Simulation summary

- Nb2IrS6 (space group C2/m): r2SCAN+rVV10 mean Bader basin volume (Ir) 15.2 Å³, mean Bader basin volume (Nb) 11.8 Å³, mean Bader basin volume (S) 22.9 Å³
- Sr2Au4AlGe3 (space group P-4m2): r2SCAN mean Bader basin volume (Sr) 18.7 Å³, mean Bader basin volume (Au) 27.0 Å³, mean Bader basin volume (Al) 10.3 Å³, mean Bader basin volume (Ge) 19.1 Å³
- NaAg2I3 (space group Cc): r2SCAN+rVV10 mean Bader basin volume (Na) 11.1 Å³, mean Bader basin volume (Ag) 25.8 Å³, mean Bader basin volume (I) 52.2 Å³
- Sr2LaRh9 (space group R-3m): r2SCAN mean Bader basin volume (Sr) 16.7 Å³, mean Bader basin volume (La) 19.9 Å³, mean Bader basin volume (Rh) 18.3 Å³
- FrMg4P3 (space group P4/mmm): r2SCAN+rVV10 mean Bader basin volume (Fr) 42.7 Å³, mean Bader basin volume (Mg) 6.6 Å³, mean Bader basin volume (P) 44.1 Å³
- GeS (space group P3m1): r2SCAN+rVV10 mean Bader basin volume (Ge) 21.6 Å³, mean Bader basin volume (S) 25.9 Å³
- Pd3AuB (space group Amm2): r2SCAN mean Bader basin volume (Pd) 15.6 Å³, mean Bader basin volume (Au) 18.2 Å³, mean Bader basin volume (B) 5.8 Å³
- Ca2NiC2 (space group C2/c): r2SCAN mean Bader basin volume (Ca) 14.9 Å³, mean Bader basin volume (Ni) 23.2 Å³, mean Bader basin volume (C) 16.2 Å³
- RaBrF (space group P4/nmm): r2SCAN+rVV10 mean Bader basin volume (Ra) 28.3 Å³, mean Bader basin volume (Br) 37.9 Å³, mean Bader basin volume (F) 14.7 Å³
- Mn2TiSe6 (space group C2/m): r2SCAN+rVV10 mean Bader basin volume (Mn) 10.1 Å³, mean Bader basin volume (Ti) 9.5 Å³, mean Bader basin volume (Se) 27.9 Å³
- KPu2Br8 (space group P-1): r2SCAN+U mean Bader basin volume (K) 23.5 Å³, mean Bader basin volume (Pu) 20.2 Å³, mean Bader basin volume (Br) 39.2 Å³
- wurtzite-stannite Ag2HgSnS4: r2SCAN+rVV10 mean Bader basin volume (Ag) 22.3 Å³, mean Bader basin volume (Hg) 24.8 Å³, mean Bader basin volume (Sn) 18.7 Å³, mean Bader basin volume (S) 26.6 Å³
- RbYMgBr6 (space group P-31c): r2SCAN+rVV10 mean Bader basin volume (Rb) 29.6 Å³, mean Bader basin volume (Y) 14.7 Å³, mean Bader basin volume (Mg) 6.0 Å³, mean Bader basin volume (Br) 42.3 Å³
- Sm(IO3)3·2H2O (space group P-1): r2SCAN+rVV10 mean Bader basin volume (Sm) 14.9 Å³, mean Bader basin volume (H) 1.8 Å³, mean Bader basin volume (I) 16.1 Å³, mean Bader basin volume (O) 15.2 Å³
- K2TeO2F4 (space group I4/m): r2SCAN mean Bader basin volume (K) 20.1 Å³, mean Bader basin volume (Te) 8.4 Å³, mean Bader basin volume (O) 18.4 Å³, mean Bader basin volume (F) 16.1 Å³
- Rb2Cr2NpS6 (space group C2/m): r2SCAN mean Bader basin volume (Rb) 27.6 Å³, mean Bader basin volume (Cr) 10.1 Å³, mean Bader basin volume (Np) 18.9 Å³, mean Bader basin volume (S) 28.5 Å³
- Ce9Ni26P12 (space group P-6m2): r2SCAN mean Bader basin volume (Ce) 18.3 Å³, mean Bader basin volume (Ni) 12.3 Å³, mean Bader basin volume (P) 15.6 Å³
- CaMn4Ga8 (space group I4/mmm): r2SCAN mean Bader basin volume (Ca) 13.6 Å³, mean Bader basin volume (Mn) 13.5 Å³, mean Bader basin volume (Ga) 17.9 Å³
- Zn6InGa8 (space group R-3): r2SCAN mean Bader basin volume (Zn) 16.2 Å³, mean Bader basin volume (In) 23.9 Å³, mean Bader basin volume (Ga) 17.9 Å³
- ZnC2S2O6F6 (space group R-3): r2SCAN+rVV10 mean Bader basin volume (Zn) 8.4 Å³, mean Bader basin volume (C) 3.2 Å³, mean Bader basin volume (S) 4.8 Å³, mean Bader basin volume (O) 15.1 Å³, mean Bader basin volume (F) 15.4 Å³
- ZrMn5P3 (space group P21/m): r2SCAN mean Bader basin volume (Zr) 13.5 Å³, mean Bader basin volume (Mn) 10.8 Å³, mean Bader basin volume (P) 17.0 Å³
- Ca4PtAg (space group P4/mmm): r2SCAN mean Bader basin volume (Ca) 17.9 Å³, mean Bader basin volume (Pt) 54.5 Å³, mean Bader basin volume (Ag) 55.2 Å³
- Hf2FeCoRh2Al2 (space group P-4m2): r2SCAN mean Bader basin volume (Hf) 12.3 Å³, mean Bader basin volume (Fe) 15.7 Å³, mean Bader basin volume (Co) 15.6 Å³, mean Bader basin volume (Rh) 22.4 Å³, mean Bader basin volume (Al) 7.6 Å³
- La7In3 (space group Immm): r2SCAN mean Bader basin volume (La) 29.4 Å³, mean Bader basin volume (In) 40.0 Å³